At the r²SCAN level, HfNiSi (#62) shows an ε″ (interband, 3 eV) of 15 and an ε″ (interband, 5 eV) of 9.1. According to r²SCAN, Sc4RuCu (P4/mmm) has an unscreened Drude plasma energy of 2.88 eV, a smallest principal value of unscreened ħω_p of 2.76 eV, an energy of the lowest-lying plasmon of 12.76 eV, a localized surface plasmon resonance quality factor −ε_1/ε_2 at 633 nm of 0.20, a fraction of incident sunlight absorbed by an opaque specimen of 45 % and a daylight transmittance of a 10 nm film of 38 %. At the r²SCAN level, Zr3Ta3FeGa2 (#189) shows a zirconium 4d occupation number per atom of 3.1, a normalized first moment of the occupied Zr 4d projected density of states about E_F of -1.65 eV, a tantalum 5d occupation number per atom of 3.9, a normalized first moment of the occupied Ta 5d projected density of states about E_F of -1.88 eV, an iron 3d occupation number per atom of 6.9 and a normalized first moment of the occupied Fe 3d projected density of states about E_F of -2.24 eV. At the r²SCAN level, CaMo2O7 (P21) shows a m_e* at 5° from the (100) plane normal of 7.2 m_e, a m_e*[010] of 21 m_e and an effective electron mass at 5° to the c direction of 33 m_e. According to r²SCAN, BaRhSiN (#129) has an E_form of -1.1 eV atom⁻¹. At the r2SCAN+U level, NaPbFeO4 (Pmc21) shows an absolute value of the spin moment μ_S at the Fe site (SOC included) of 3.99 μB. According to r²SCAN, Mg3Zr4 (#176) has a real part of the dielectric function at 633 nm of -0.32 and an imaginary part of the dielectric function at 633 nm of 22. According to r²SCAN, ZrPd8Sn2 (#12) has a wavelength of the reflectance dip of 740 nm and a dip reflectance of 52 %. According to HSE06, FeSb2F8 (P-1) has a calculated band-gap energy of 3.9 eV. According to r²SCAN, CoB (I41/amd) has a volume-normalised absorption cross-section of a small spherical particle in water over 400–700 nm of 16 μm²/μm³ and a volume-normalised absorption cross-section of a small spherical particle in water over 700–1350 nm of 3.3 μm²/μm³. At the r²SCAN level, V4Cr2Ga3C3 (#15) shows an E_form of -0.4 eV atom⁻¹. According to r²SCAN, Nb12AuAl3 (#47) has a ⟨q_Bader⟩(Nb) of 0.20 e, a ⟨q_Bader⟩(Au) of -1.81 e and a ⟨q_Bader⟩(Al) of -0.21 e. At the r2SCAN shifted to the HSE06 gap level, SrMg2Ti2O7 (Imm2) shows a threshold energy for direct absorption of 1 per micrometer of 4.65 eV, a calculated optical absorption onset relative to E_g of 0.88 eV, a threshold energy for direct absorption of 10 per micrometer of 4.81 eV, a direct optical absorption coefficient α at λ = 589 nm of 0.00 per μm and a η_max of an ideal 0.5 μm thick solar cell (direct transitions only) of 0.0 %. According to r²SCAN, Mg6NiPd5 (#65) has a compression modulus of 103 GPa. At the r2SCAN+rVV10 level, Bi5Sb3 (#8) shows a g(E_F) of 0.037 per eV per atom. According to r²SCAN, Mg2Pd8Sb (#71) has a palladium 4d occupation number per atom of 9.5, a normalized first moment of the occupied Pd 4d projected density of states about E_F of -2.67 eV, an antimony 5s occupation number per atom of 1.5, a normalized first moment of the occupied Sb 5s projected density of states about E_F of -10.37 eV, an antimony 5p occupation number per atom of 3.2 and a normalized first moment of the occupied Sb 5p projected density of states about E_F of -4.54 eV.